## a-InGaZnO4 at a low density of 5.24 g/cm³, O atom (bonded to 2 Ga and 1 Zn; 2.88 Å from the defect) at an O vacancy (charge 0; the missing O was bonded to 1 Ga and 2 Zn; nearest metals Ga at 1.4 Å, Zn at 1.6 Å, Zn at 2.4 Å, Zn at 3.2 Å and In at 3.5 Å)
r²SCAN results
remark: such values missed their lab check; a learned potential made the glass
¹⁷O quadrupolar coupling constant C_Q: 4.72 MHz
asymmetry parameter of the nuclear quadrupole interaction: 0.51

## B2 ScPt [Pm-3m], r2SCAN structure
PBEsol + Boltzmann transport with a constant relaxation time results
remark: the same calculation in r2SCAN missed its lab check on Hall coefficients for a constant mean free path; the lattice has imaginary phonons at 295 K in one or more functionals
initial slope dρ_H/dB of the ordinary Hall resistivity at 295 K (negative if electron-like): -0.085 ×10⁻¹⁰ m³/C

## bare (100) face of TiN, reaction Mo(C6H6)2 → C12H11Mo* + H* (by C-H scission, on the surface's metal atoms) at a full inhibitor layer of bis(dimethylamino)dimethylsilane (bound by SiMe2(NMe2)2 → SiC4H12N* + C2H6N*; 1.1 per nm²), 1.78 nm² cell, gas at 10 Pa
transition-state theory on r2SCAN+rVV10 results
remark: not checked against measurements; a structure isn't fully relaxed; from a constrained structure, not a true saddle; with estimated vibrations
log10 of the reaction probability at 250 °C: -15.4

## reaction TaBr5(g) + 7/3 [AlCl3]2(g) + 7 H2(g) → Al3Ta(s) + 5/3 AlBr3(g) + 14 HCl(g)
RPBE//rev-vdW-DF2 results
remark: this method missed its lab check, putting depositions too far uphill
electronic energy change of the reaction, ΔE: 13.24 eV
Gibbs free energy change at 200 °C for gaseous reactants and products each at 1 bar: 9.34 eV
Gibbs free energy change at 300 °C for gaseous reactants and products each at 1 bar: 8.55 eV
Gibbs free energy change at 400 °C for gaseous reactants and products each at 1 bar: 7.77 eV

## 2×1-reconstructed Si(100) slab with both atoms of every dimer singly Cl-terminated, Hf atom (in C11H13Hf; bonded to 11 C, and to Cl of the surface) of reacted HfCp2Me2 (split into C11H13ClHf (with Cl from the slab, with no bond to the surface) and CH3 (on Si)), coverage 0.85 per nm²
HSE06 ΔSCF on r2SCAN+rVV10 geometries results
remark: not checked against measurements; other products may be lower; less sure for a transition metal in a compound
core-level Hf 4f7/2 binding-energy shift (relative to Hf bonded to 12 C in gaseous HfCp2Me2): 0.03 eV

## Si dangling bond back-bonded to two N and one O near the Si2N2O/Si(001) interface, 3.4 Å into the amorphous Si2N2O from interface 2, total charge 0, reaction: Si-H + H2O → Si-OH + H2
r²SCAN results
remark: one path at one site in one model; not checked against measurements
forward barrier height: 1.78 eV
reverse barrier: 2.31 eV
energy change of the reaction (products minus reactants): -0.53 eV

## the aqueous cleavage of the Si-N bond of Si(NHSiH3)(OSiH3)(OH)-NHSiH3 (a cluster model of silicon oxynitride) by HF with H3O⁺, 3 further explicit waters, etchant at 1 mol/L, its parts already together, an alternative to the lowest path found, associative path
PBE0-D3(BJ)/SMD//B3LYP-D4 results
remark: this method missed its lab check; rough, as a constrained structure stands in for a saddle; ωB97M-V's Si-N barriers are far below those from measured etch rates
maximum Gibbs energy rise from the reactants or any minimum to a later transition state at 25 °C: 37.3 kJ mol⁻¹

## the gas-phase reaction HfCpCl3 + Si(NH2)4 → Hf(NH2)Cl3 + Si(NH2)3(cyclo[CHCHCHCHCH]), second reactant: a molecular model of an amino group; surface modeled: silicon nitride
PW6B95-D3(BJ)//ωB97X-D3(BJ) results
remark: not checked against measurements
enthalpy of reaction at 298 K: 151.3 kJ mol⁻¹

## amorphous Al2O3 surface with OH at an areal density of 7.2 nm⁻², surface Al atom (bonded to 4 O, and to O of the adsorbate; 1.8 Å below the adsorbate-free surface's top heavy atom) beside reacted MeSO3H (split into CH3O3S (on Al) and H (on O)), coverage 0.90 per nm²
r2SCAN ΔSCF on r2SCAN+rVV10 geometries results
remark: its lab check passed, but had no case like this; one small patch, and a learned potential made the glass; the surface is metastable, as it has a lower form; its calibration, in a metal, may not carry over; other products may be lower
binding energy E_b of the aluminum 2p3/2 level with respect to the vacuum level of the surface without adsorbates (calibrated to one measured line): 79.75 eV

## W2N [I41/amd], randomly distributed Al_W substitutional defects, 12.0 per 100 lattice sites, or 18% of the W sites
GGA-PBEsol results
atomic RMSD from ideal lattice sites: 0.08 Å
largest principal strain against the perfect crystal at equal volume (in any cell, uncertain by up to 2 points): 1.4 %

## HCl on clean tetragonal SrTiO3(001) with an outermost SrO layer, coverage 0.83 per nm², intact
r2SCAN+rVV10 results
remark: not checked against measurements; the real surface's reconstruction is left out; at best metastable, as a reacted form is lower in r2SCAN+rVV10
E_ad (negative values indicate attraction to the surface): -0.31 eV

## gas-phase reaction SiH3Me + HF → SiH2MeF + H2
CCSD(T)//PBE0-D3(BJ) results
remark: not checked against measurements; the barrier from the reactants' complex may be much higher
enthalpy of activation at 298 K (one step, relative to separated reactants): 132.9 kJ mol⁻¹

## reaction CH3CHCCCH2* → CH3CCCCH2* + H* on Ru/Si-terminated CsCl-type RuSi(110)
harmonic transition-state theory on optB88-vdW//rev-vdW-DF2 results
remark: the same calculation in rev-vdW-DF2 missed its lab check on barriers
log10 of the forward rate coefficient in s⁻¹ at 200 °C: 1.8
log10 of the forward rate coefficient in s⁻¹ at 300 °C: 3.8
log10 of the forward rate coefficient in s⁻¹ at 400 °C: 5.2
log10 of the reverse reaction rate per site in s⁻¹ at unit coverages and 300 °C: 10.7
reactive sticking coefficient at 300 °C (log10): 0.0

## antipolar orthorhombic (Pbca) ZrO2 with Y on 12.5% of the cation sites and compensating vacancies on 3.12% of the O sites, with the dopants filling adjacent cation planes in turn, normal to the polar phase's b axis, stress-free, Zr28Y4O62 cell
GGA-PBEsol results
remark: not checked against measurements; the polar phase is strongly distorted
energy relative to the polar orthorhombic Pca2_1 phase: -1.2 meV per formula unit

## Al_2 adsorbed on 4H-SiC(0001) precovered with 1 ML of H (one atop each topmost Si), unreacted with the surface
HSE06+D3(BJ)//r2SCAN+rVV10 results
remark: the same calculation in r2SCAN+rVV10 missed its lab check
energy of the heaped or upright form less the flat-lying form: 0.48 eV

## gaseous GaFI2, name: fluorodiiodogallium
binary-encounter-Bethe (BEB) theory on Hartree-Fock orbitals with an ωB97M-V threshold results
remark: not checked against measurements
σ_max (total electron-impact ionization): 12.9 Å²
electron ionization (EI) cross-section peak energy: 64 eV